First-principles data

MgNbNi₄ (#216) by r2SCAN meta-GGA => permittivity at 633 nm (ε1) 1.8, permittivity at 633 nm (ε2) 21
BaHo₄Si₅O₁₇ (#11) by r2SCAN meta-GGA => hole mass (at 7° from [10−1]) 10 m_e, hole mass (at 6° from [101]) 17 m_e, hole mass (along b) 20 m_e
Cs₂MgGeS₄ (#70) by r2SCAN+rVV10 shifted to the HSE06 gap => refractive index at 589 nm (along a) 2.03, refractive index at 589 nm (along b) 1.97, refractive index at 589 nm (along c) 1.96
WRhPt₃ (#15) by r2SCAN meta-GGA => field gradient Vzz (W) 8.89 ×10²¹ V/m², field gradient's asymmetry (W) 0.78, field gradient Vzz (Rh) -4.00 ×10²¹ V/m², field gradient's asymmetry (Rh) 0.45
La6SbTe3S2 (C2/m) by r2SCAN+rVV10 => states at the Fermi level 0.48 per eV per atom
K₃PbCe₂S₆ (#12) by r2SCAN+rVV10 => volume 27.5 Å³/atom
TiV₃Mo₃ (#2) by r2SCAN meta-GGA => elastic constant (C24) 4.9 GPa, elastic constant (C25) -18.2 GPa, elastic constant (C26) 18.1 GPa, elastic constant (C34) 6.4 GPa, elastic constant (C35) 20.4 GPa, elastic constant (C36) -13.6 GPa
Y6Co2Al (Immm) by r2SCAN meta-GGA => bulk modulus 53 GPa